We ran transition-state theory on rev-vdW-DF2//r2SCAN+rVV10 (no better than guessing on published processes) on the initial uptake of tetrakis(dimethylamido)titanium after the inhibitor acetic acid (100 Pa; a layer with a one-molecule gap in each cell wherever it stays) on bare Ru(0001) versus amorphous Si3N4 with 4.3 NH2 and 4.3 NH per nm² (at 10 Pa precursor) (remark: this method missed its lab check on sticking probabilities; first steps on ideal surfaces, not a film's selectivity; one patch of a glass that a learned potential made; the slab has a lower form; this approach missed its lab check on selectivity; uptake on Ru(0001) is rough; uptake on Si3N4 is rough) and found that its log10 of the Ru(0001)/Si3N4 uptake rate ratio at 150 °C is -9.8, its log10 of the Ru(0001)/Si3N4 uptake rate ratio at 250 °C is -8.4 and its log10 of the Ru(0001)/Si3N4 uptake rate ratio at 350 °C is -7.5.